Calculated properties

scalar-relativistic r2SCAN gives an isolated pair of neutral Rb and Tc atoms (lowest electronic state found, relative to the separate atoms) (remark: not checked against measurements; the basis may hold a barely bound electron too tightly) an energy relative to the separated atoms at R = 0.35 Å of 6556.0 eV.
DD-PBE0 on HSE06 geometries gives the point defect Au_i in diamond cubic silicon (Fd-3m, No. 227) (charge 0, spin 1/2, about Td symmetry, nucleus: Si with 4 Si at 2.35 to 2.36 Å, 4.55 Å from the atom with the most spin, mean of 12 alike) (remark: this charge is never the stable one; probably depends on the cell's size) a Voronoi spin population of the atom of 0.010 electrons.
r2SCAN+rVV10 gives a C atom (in C3H8AlO2; bonded to 3 H and C; one of 2 alike) of the adsorbed product of the step O-AlMe(OiPr)* + H2O → O-Al(OH)(OiPr)* + CH4 (earlier: AlMe2(OiPr) monomer binds at O-H and loses Me as CH4) on SiO2(101) (α-cristobalite, single SiOH: 4.9 nm⁻²) (at a coverage of 0.61/nm²) (remark: the product may have lower forms) a C–H bond length of 1.09 Å, a r(C-C) of 1.52 Å and a vertical distance above the highest heavy atom of the adsorbate-free surface of 3.3 Å.
r2SCAN+rVV10 gives a free-standing (100) slab of polar orthorhombic (Pca21) Hf0.5Zr0.5O2 with 6 cation layers (polar axis [001], Hf planes alternating with Zr planes, NH-for-O substitution at a coverage of 2 per 26 Å² on each surface) (remark: not checked against measurements) an average nearest-neighbour bond length in cation plane 1 starting from the polarisation's positive face of 2.076 Å, an average nearest-neighbour bond length in cation plane 2 starting from the polarisation's positive face of 2.137 Å, an average nearest-neighbour bond length in cation plane 3 starting from the polarisation's positive face of 2.135 Å, an average nearest-neighbour bond length in cation plane 4 starting from the polarisation's positive face of 2.135 Å, an average nearest-neighbour bond length in cation plane 5 starting from the polarisation's positive face of 2.138 Å and an average nearest-neighbour bond length in cation plane 6 starting from the polarisation's positive face of 2.072 Å.
PBE0-D3(BJ)//ωB97X-D3(BJ) predicts that gaseous AlMe3(PH3) (name: trimethyl(phosphine)aluminium) (remark: not checked against measurements; the ion is at best metastable; a dipole-bound anion wouldn't show in this basis) has an adiabatic electron affinity (AEA) of -0.07 eV.
rev-vdW-DF2 gives the surface reaction WCl6* + Zn* ⟶ WCl5* + ZnCl* on the W(110) slab (remark: this method puts whole depositions too far uphill) a reaction energy E_rxn, non-interacting separate adsorbates of -3.44 eV.
LDA on r2SCAN+rVV10 geometries gives Al in place of Zn at the 180° domain wall on (10-10) in wurtzite ZnO (the zigzag inversion boundary IDB*, charge +1, one defect per 201 Å² of wall) (remark: not checked against measurements; uncorrected for its images' field, which can attract the wall) a defect-to-DW binding energy (positive means attraction) of 0.119 eV and an absolute energy difference between the two domains of 0.003 eV.
DD-PBE0 on HSE06 geometries predicts that the point defect V_Ga in β-gallium oxide (charge -2, spin 1/2, on the Ga site with 4 O at a mean 1.84 Å, about Cs symmetry, nucleus: Ga with 6 O at 1.92 to 2.05 Å, part of the defect, 3.64 Å from the atom with the most spin) (remark: the state is in doubt; the isotropic part lacks core polarization) has an isotropic hyperfine parameter a(⁶⁹Ga) of -1.29 MHz and a ⁶⁹Ga anisotropic hyperfine parameter b (A∥ = a + 2b) of 0.40 MHz.
HISS gives missing O atom near the interface of amorphous HfO2 with amorphous InGa3Zn2O8 (at a depth of 0.1 Å in amorphous HfO2 from interface 2) (remark: one site in one model; shallow levels aren't counted; the defect moves or rebonds away from this site; a lower structure may be missing) a stable charge state q for any E_F in the a-InGa3Zn2O8 gap of 2 e.
r2SCAN+rVV10 with HSE06 band edges predicts that Cl on Se's site in monoclinic As2Se3 (P21/c) (on the 4e site with 2 As neighbours at a mean 2.41 Å, with the pure elements as reservoirs) (remark: not checked against measurements) has an E_form (E_F at midgap) of -0.02 eV and a lowest-formation-energy charge state at midgap of 0.00 e.
rev-vdW-DF2 gives EtCOOH adsorbed on bare NiSi(010), in the setting Pnma, whose b is the shortest axis (coverage 0.89 per nm², reacted: split into C3H5O (on Ni and Si) and OH (on Si), 1 C-O bond opened) (remark: not checked against measurements; the thin slab distorts; the surface is metastable, as it has a lower form; other products may be lower) a ΔE_ads, reactive, from the gas phase (exothermic < 0) of -2.57 eV.
r2SCAN + Landauer transport gives the asymmetric 81° grain boundary (5 -2 2)/(-9 5 -6) in L10 TiAl (remark: this method missed its lab check on pure metals' clean boundaries; without spin, though a magnetic state lies lower) a resistance-area product of 1.54 fΩ m², an average electron reflection coefficient, incident from the (5 -2 2) grain of 56.9 %, an average electron reflection coefficient, incident from the (-9 5 -6) grain of 56.7 % and a Landauer conductance divided by cross-sectional area of 0.3696 ×10¹⁵ S/m².
transition-state theory on rev-vdW-DF2//r2SCAN+rVV10 predicts that the reaction Ru(tmm)(CO)3 → C7H5O3Ru* + H* (by C-H scission; Ru(tmm)(CO)3 = tricarbonyl(trimethylenemethane)ruthenium) at a full inhibitor layer of acetic acid (bound by AcOH → C2H3O* + O* + ½ H2; 3.9 per nm²) on clean Mo(110) (1.54 nm² supercell, gas pressure 10 Pa) (remark: not checked against measurements; an unconfirmed saddle; the inhibitors move aside, over an unknown barrier; with estimated vibrations) has an Arrhenius activation energy of the reaction from the adsorbed state at 250 °C of 0.32 eV, a log10(k/s⁻¹) from the adsorbed state at 250 °C of 7.5, a log10 of the reverse rate constant in s⁻¹ at 250 °C of 10.4 and a log10 of the reactive sticking probability at 250 °C of -7.4.
PBEsol ΔSCF on r2SCAN+rVV10 geometries predicts that a Cl atom (bonded to Zr, and to In of the surface) of intact adsorbed ZrCl4 on clean amorphous InGaZnO4 surface (at a coverage of 0.86/nm²) (remark: not checked against measurements; one small patch, and a learned potential made the glass) has a Cl 2p3/2 BE shift (reference: Cl attached to Zr in ZrCl4 vapor) of -1.33 eV.
PBEsol (partly with r2SCAN force constants) + T-matrix and Boltzmann transport gives the point defect Ge_Sn in rutile tin dioxide (P4_2/mnm, No. 136) (defect charge q = 0, n_def = 1 × 10^20 cm^-3, orientation-averaged) (remark: the same calculation in r2SCAN missed its lab check) a lattice thermal conductivity at 300 K with defect scattering from the mass difference only of 36.2 W/(m K) and a κ_L (300 K, defect IFC perturbation only) of 36.1 W/(m K).
HSE06 hybrid DFT gives CH3 on S's site in free-standing monolayer 2H-WS2 (remark: the same atoms are lower as another defect; not checked against measurements) a formation energy when neutral (from graphite, H2 gas and α-S) of 3.37 eV.
r2SCAN meta-GGA predicts that Ta on Zr's site next to interstitial H in monoclinic ZrO2 (P21/c) (charge 0, C1 symmetry, local vibrational mode: the highest of 3, mainly a stretch of Ta-H) has a harmonic frequency of 1883 cm⁻¹ and a harmonic frequency with the defect's H replaced by D of 1339 cm⁻¹.
DD-RSH-CAM gives the point defect Mo_i in LiNbO3-type lithium tantalate (remark: a lower state may be missing; a further charge may be stable; this method missed its lab check) a lowest value of q among the stable charge states of 0.00 e.
RPBE predicts that Cu substituting for Co at the coincidence interface of Si-terminated CoSi2(111) with Ta-terminated WC-type TaN(0001) (one impurity atom per 0.86 nm², near-coincidence match of 7:12 surface cells, in-plane rotation 10.9°, misfit accommodated by straining TaN -2.2% and -2.2%) (remark: not checked against measurements; an idealized interface, with no sites tried inside the TaN) has a solute segregation energy to the energetically preferred site from a substitutional site in bulk CoSi2 (negative if bound) of -0.01 eV.
ωB97M-V//ωB97X-D3(BJ) gives the gas-phase dissociation CF3O⁺ (much stretched) → COF2 + F⁺ (parent molecule: trifluoromethoxy radical) (remark: not checked against measurements; DFT may falsely share the charge between the ion's pieces) a dissociation energy D_0 of 5.74 eV.
CCSD(T) with measured sublimation enthalpies and rev-vdW-DF2's formation energy of the solid predicts that the reaction MoH2Cp2(g) + Si2Cl6(g) + 3 H2(g) → MoSi2(s) + 2 CpH(g) + 6 HCl(g) has a ΔH(298 K) of reaction of 2.56 eV.
PBEsol on r2SCAN+rVV10 geometries gives Zr substituting for Ga at the 180° domain wall on (10-10) in wurtzite GaN (IDB* zigzag inversion boundary, net charge +1 on the defect, defect density on the wall 1 per 99 Å², wall moving as a whole flat front) (remark: not checked against measurements) an energy barrier for moving the defect-free domain wall over the same wall area of 3.305 eV.
ωB97M-V/SMD//B3LYP-D4 gives H3O⁺-mediated hydrolysis of the Si–N bond of the SiO_xN_y model cluster Si(OSiH3)2(OH)-NHSiH3 in water (extra explicit waters: 3, etchant: 1 M, mechanism: associative) (remark: this method missed its lab check) an electronic energy of the reactant complex relative to the isolated reactants of -37.6 kJ/mol, an electronic energy of transition state 1 (silicon–oxygen bond formation) referenced to the infinitely separated reactants of -32.7 kJ/mol, an electronic energy of the adduct intermediate relative to the separated reactants of -54.4 kJ/mol, an electronic energy of TS2 (Si-N bond cleavage and H transfer) relative to the separated reactants of -22.3 kJ/mol and an E_el(product complex) − E_el(separated reactants) of -103.4 kJ/mol.
transition-state theory on r2SCAN+rVV10 gives one H2O molecule in amorphous TiO2 (at one cell's bottleneck, in a ring of 5 Ti and 5 O atoms, centred 1.6 Å from the nearest atom of the undisturbed glass, closest contact H to O 1.48 Å) (remark: not checked against measurements; a learned potential made the glass; bonds of the glass change; may hold only below about 10^1 Pa; for the intact gas, which may also react with the glass; a lower path may be missing; uncertain by an order of magnitude or more; a real film may be far more permeable) a base-10 logarithm of the gas permeability of that cell in mol/(m·s·Pa) at 25 °C in the dilute limit of -43.4.